{"formula": "GeSiO4", "sg": "P21/c", "case": "(010) surface, 6.5 Å film", "xc": "DFT (PBEsol)", "calculated minimum vertical band gap [eV]": 3.048}
{"formula": "Hf4TaC5", "sg": "I4/m", "case": "substitutional Cl on the C site (next to 4 Hf and 2 Ta), 5% Cl-doped", "xc": "DFT (PBEsol)", "DOS near E_F (about ±0.4 eV) [states/eV per atom]": 0.190}
{"formula": "VO2", "case": "(100)-oriented film, about 9 Å thick, with selenium in place of the outermost oxygen", "xc": "AM05", "workfunction [eV]": 5.2}
{"formula": "orthorhombic MgSiN2 (100) surface", "sg": "Pna21", "case": "d_slab = 7.9 Å", "xc": "PBE+D3", "remark": "doubtful: it includes the strain energy of another functional's geometry", "surface formation energy [J/m2]": 2.3}